First-principles data

RPBE at r2SCAN's lattice predicts that a substitutional Mg impurity at the Si site in 4H-SiC in P6₃mc (4H phase, 0 charge state, C_3v configuration) has a mean Mg–C distance over 4 neighbors of the defect Mg atom in a 96-site cell with one k-point of 2.099 Å.